Simulation summary

According to DFT-r2SCAN, the Hf3NiPt2 (100) surface [Pnma] (ISPIN = 1) has a surface energy of 2.01 J/m2.
At the DFT-r2SCAN level, the BaAgAl3 (112) surface [I4mm] shows a surface energy of 0.78 J/m2.
At the DFT-r2SCAN level, the (001) surface of HoOF [Pnma] shows a surface energy of 1.14 J/m2.
At the DFT-r2SCAN level, the (10-11) surface of Ba2AlNbO6 [P63/mmc] shows a surface energy of 1.30 J/m2.
According to r2SCAN+rVV10, the ordered WTe1.5Se0.5 (001) surface [Pmn21] has a surface energy of 0.17 J/m2.
At the DFT-r2SCAN level, the (151) surface of YGaSn2 [Cmcm] shows a surface energy of 0.79 J/m2.
At the r2SCAN+rVV10 level, the KAuIn2SeS3 (01-12) surface [P3m1] shows a surface energy of 0.39 J/m2.
At the DFT-r2SCAN level, the (001) surface of Ni3Cu6Ag2Au2Al6 [I4/mmm] (no spin) shows a surface energy of 1.02 J/m2.
At the r2SCAN+rVV10 level, the La3AgSnS7 (10-11) surface [P63] (remark: may be polar) shows a surface energy of 0.84 J/m2.
According to r2SCAN+rVV10, the niobium monosulfide (001) surface [P4/nmm] has a surface energy of 0.53 J/m2.
At the r2SCAN+rVV10 level, the La5Bi3 (10-12) surface [P63/mcm] shows a surface energy of 0.89 J/m2.
At the r2SCAN+rVV10 level, the PtPbBi (111) surface [F-43m] shows a surface energy of 0.65 J/m2.
At the DFT-r2SCAN level, the (111) surface of Sc2NiAs [Amm2] (no spin) shows a surface energy of 1.20 J/m2.
At the DFT-r2SCAN level, the Ag8PbMg16CdGa6S32 (10-1) surface [P1] shows a surface energy of 0.55 J/m2.
At the DFT-r2SCAN level, the Zr2NbSi2 (221) surface [P4/mbm] shows a surface energy of 2.29 J/m2.
At the DFT-r2SCAN level, the B2 YZn (100) surface [Pm-3m] shows a surface energy of 1.40 J/m2.
At the DFT-r2SCAN level, the RbCa3Nb4O13 (100) surface [Pmc21] shows a surface energy of 0.26 J/m2.
At the r2SCAN+rVV10 level, the (001) surface of CsGa2RuO6 [Cmcm] shows a surface energy of 0.39 J/m2.
According to DFT-r2SCAN, the BaLaPd4GeSi3 (113) surface [P4/mmm] has a surface energy of 0.94 J/m2.
At the DFT-r2SCAN level, the Cu3HfTa3O12 (12-32) surface [R-3] (remark: perhaps lowered by a distortion) shows a surface energy of 0.13 J/m2.
According to DFT-r2SCAN, the (20-21) surface of Ta3VN4 [P-6m2] has a surface energy of 2.99 J/m2.
According to DFT-r2SCAN, the Ca2Hf7O16 (2-1-12) surface [P-31c] has a surface energy of 1.02 J/m2.
According to r2SCAN+rVV10, the arsenic selenide (401) surface [C2/m] has a surface energy of 0.22 J/m2.
At the r2SCAN+rVV10 level, the Hg2ScIn3Sn2S12 (10-1) surface [C2/m] shows a surface energy of 0.52 J/m2.